Calculated properties

With r2SCAN+D3(BJ), we obtain for C₄H₆Se₄ (P2₁/c) (remark: doubtful: the cell's symmetry or starting geometry may have kept it from a lower structure) a density of states within about 0.4 eV of the Fermi level of 0.130 states/eV per atom, a shear modulus (Hill average) of 9.34 GPa and a Young's modulus (Hill average) of 23.80 GPa.

With MACE-MPA-0 (machine-learned potential), we obtain for CoAg6 (R-3m) an elastic constant C44 of 22.51 GPa, a Poisson's ratio (Hill average) of 0.355, a longitudinal speed of sound in a polycrystal of 3.649 km/s, a transverse speed of sound in a polycrystal of 1.728 km/s and an elastic Debye temperature of 224.8 K.

With DFT-LDA, we obtain for Ba2CdBr6 (P-31m) an energy of formation of -2.18 eV per atom.

With DFT (PBEsol), we obtain for S1 Se2 Te3 Zn6 (Pm) (+3% biaxial strain in the (001) plane) a calculated band gap of 0.85 eV.